Li3BiO4 (Pmn2_1) was studied in PET-MAD-S 1.6 (machine-learned potential), where its V/N equals 12 Å³ per atom.

Within r2SCAN, cubic PbZrO3 (Pm-3m) (started as Pm-3m) is found to have an a-axis lattice constant of 4.161 Å, a crystallographic density D_x of 7.982 g/cc, an avg. NN distance r_NN of 2.253 Å and a d_min(Pb–any atom) of 2.943 Å. In the lab, PbZrO3 (Pm-3m) shows a = 4.15 Å (cubic, 573 K) and a density of 7.9826 g/cm³ (cubic perovskite, 520 K, X-ray density from lattice constant).

ThCr2Si2-type BaCo2As2 (ferromagnetic (001) sheets with alternating magnetization) was studied in PBE, where its V/N equals 20 Å³ per atom.

ScCu2InO4 (C2/m) was studied in r2SCAN (remark: doubtful), where its hole conductivity effective mass (directional harmonic mean) equals 3.559 m_0.

ordered Mg0.5Cd0.5GeO2 (Pm) was studied in PBE0@PBE, where its calculated lowest direct band-gap energy E_dir equals 3.892 eV.

Within HSE06, MnNi3F8 (P2/m) (-2.4% biaxial strain in the (001) plane) is found to have a highest spin moment of any atom of 4.607 μB.

Within PBE+D2, FeRu (P4/mmm) (remark: doubtful) is found to have an electronic DOS in a window of about ±0.2 eV centered on the Fermi energy of 1.334 states/eV per atom and an avg. Fermi velocity v_F of 4.478 10⁵ m/s.

Within PET-MAD-S 1.6+D3(BJ) (machine-learned potential), Zn7S5Se2 (I-4m2) is found to have a V/N of 20 Å³ per atom.